Computed values

Compound & System & Theory & Remark & Result \\
\hline
non-crystalline In-Ga oxide of metal composition In:Ga = 1:2 & Ga atom (neighbours O at 1.82, 1.86 and 1.92 Å; H at 1.57 Å; nearest metal Ga at 3.06 Å; 1.57 Å from the defect) at an O vacancy holding one H (charge -1; as H on metal; the missing O was bonded to 1 In and 2 Ga; nearest metals Ga at 1.8 Å, In at 2.1 Å, Ga at 2.4 Å, In at 3.0 Å and Ga at 3.6 Å) & DFT-r2SCAN & such values missed their lab check; a learned potential made the glass; it may ionize in a larger cell; metals trap two of the electrons, and in HSE06 such forms are almost never as stable as charge +1 & gallium-71 quadrupolar coupling C_Q 20.7 MHz; electric field gradient asymmetry parameter 0.43 \\
non-crystalline Ga-Zn oxide of metal composition Ga:Zn = 1:2 & Ga atom (bonded to 4 O; 2.80 Å from the defect) at an O vacancy holding one H (charge -1; as H on metal; the missing O was bonded to 1 Ga and 2 Zn; nearest metals Zn at 1.3 Å, Zn at 2.0 Å, Ga at 2.7 Å, Ga at 3.2 Å and Ga at 3.4 Å) & DFT-r2SCAN & such values missed their lab check; a learned potential made the glass; metals trap two of the electrons, and in HSE06 such forms are almost never as stable as charge +1 & gallium-71 quadrupolar coupling C_Q 18.1 MHz; electric field gradient asymmetry parameter 0.55 \\
amorphous Ga2O3 & Ga atom (with a share of the trapped electrons; neighbours O at 1.90, 1.92 and 1.93 Å; nearest metal Ga at 2.42 Å; 1.56 Å from the defect) at an O vacancy with one H 2.1 Å away (charge -1; as H on metal; the missing O was bonded to 3 Ga; the metals nearest to the vacant site are Ga at 1.4 Å, Ga at 1.6 Å, Ga at 2.2 Å, Ga at 3.2 Å and Ga at 3.6 Å) & LAK on r2SCAN geometries & such values missed their lab check; a learned potential made the glass; metals trap two of the electrons & gallium-71 quadrupolar coupling C_Q 34.1 MHz; electric field gradient asymmetry parameter 0.74 \\
amorphous indium gallium zinc oxide with an atomic ratio of In:Ga:Zn = 10:1:1 & Ga atom (with a share of the trapped electrons; neighbours O at 1.88, 1.89 and 1.89 Å; nearest metal In at 2.75 Å; 1.5 Å from the defect) at an O vacancy (charge 0; the missing O was bonded to 2 In and 1 Ga; nearest metals Ga at 1.5 Å, In at 1.6 Å, In at 2.3 Å, In at 3.2 Å and In at 3.5 Å) & LAK on r2SCAN geometries & such values missed their lab check; a learned potential made the glass & gallium-71 quadrupolar coupling C_Q -8.0 MHz; electric field gradient asymmetry parameter 0.64 \\
amorphous Ga-Zn oxide (Ga:Zn = 1:1) & Ga atom (bonded to 5 O; to 4 O without the defect; 2.67 Å from the defect) at interstitial H (charge +1; as a hydroxyl; nearest metals Ga at 2.4 Å, Zn at 2.4 Å, Ga at 2.7 Å, Ga at 2.7 Å and Zn at 2.9 Å) & LAK on r2SCAN geometries & such values missed their lab check; a learned potential made the glass; includes a lasting rearrangement of the glass & gallium-71 quadrupolar coupling C_Q 20.4 MHz \\
non-crystalline In-Ga oxide of metal composition In:Ga = 3:1 & Ga atom (bonded to 4 O; 3.41 Å from the defect) at an O vacancy holding one H (charge +1; as H on metal; the missing O was bonded to 3 In and 1 Ga; nearest metals Ga at 1.8 Å, In at 2.2 Å, In at 2.3 Å, In at 2.8 Å and Ga at 3.4 Å) & DFT-r2SCAN & such values missed their lab check; a learned potential made the glass & gallium-71 quadrupolar coupling C_Q -12.4 MHz; electric field gradient asymmetry parameter 0.65 \\
non-crystalline In-Ga oxide of metal composition In:Ga = 1:5 & Ga atom (bonded to 5 O at 1.87 to 2.12 Å), melt-quench model no. 7, without defects & LAK on r2SCAN geometries & such values missed their lab check; a learned potential made the glass & gallium-71 quadrupolar coupling C_Q 23.2 MHz \\
amorphous In-Ga-Zn oxide (In:Ga:Zn = 2:1:3) & Ga atom (bonded to 4 O; 3.63 Å from the defect) at an O vacancy (charge 0; the missing O was bonded to 2 In and 1 Zn; nearest metals In at 1.7 Å, In at 2.2 Å, Zn at 2.4 Å, In at 3.0 Å and In at 3.1 Å) & HSE06 on r2SCAN geometries & such values missed their lab check; a learned potential made the glass; the sign means little, as η is near 1 & gallium-71 quadrupolar coupling C_Q -16.1 MHz \\
non-crystalline In-Ga oxide of metal composition In:Ga = 2:1 & Ga atom (bonded to 4 O; 3.00 Å from the defect) at an O vacancy holding one H (charge +1; as H on metal; the missing O was bonded to 2 In and 1 Ga; nearest metals Ga at 1.9 Å, In at 2.1 Å, In at 2.4 Å, Ga at 3.0 Å and In at 3.1 Å) & DFT-r2SCAN & such values missed their lab check; a learned potential made the glass & gallium-71 quadrupolar coupling C_Q -18.0 MHz; electric field gradient asymmetry parameter 0.58 \\
amorphous indium gallium zinc oxide with an atomic ratio of In:Ga:Zn = 1:4:1 & Ga atom (bonded to 4 O; 3.86 Å from the defect) at interstitial H (charge -1; as H on metal; nearest metals Zn at 1.6 Å, Ga at 1.8 Å, Ga at 2.4 Å, Ga at 2.8 Å and Ga at 2.9 Å) & HSE06 on r2SCAN geometries & such values missed their lab check; a learned potential made the glass; usually not the lowest form at this charge; includes a lasting rearrangement of the glass & gallium-71 quadrupolar coupling C_Q -31.9 MHz \\
amorphous Ga-Zn oxide (Ga:Zn = 2:1) & Ga atom (bonded to 5 O; to 4 O without the defect; 3.93 Å from the defect) at an O vacancy holding one H (charge +1; as H on metal; the missing O was bonded to 2 Ga and 2 Zn; nearest metals Ga at 2.2 Å, Zn at 2.4 Å, Ga at 2.4 Å, Zn at 2.6 Å and Ga at 3.5 Å) & DFT-r2SCAN & such values missed their lab check; a learned potential made the glass; the sign means little, as η is near 1 & gallium-71 quadrupolar coupling C_Q 14.4 MHz; electric field gradient asymmetry parameter 0.98 \\
amorphous indium gallium zinc oxide with an atomic ratio of In:Ga:Zn = 1:3:2 & Ga atom (bonded to 4 O; 3.17 Å from the defect) at interstitial H (charge +1; as a hydroxyl; nearest metals Ga at 2.4 Å, In at 2.6 Å, Ga at 2.7 Å, Zn at 2.9 Å and Ga at 3.2 Å) & LAK on r2SCAN geometries & such values missed their lab check; a learned potential made the glass; the sign means little, as η is near 1 & gallium-71 quadrupolar coupling C_Q -14.8 MHz \\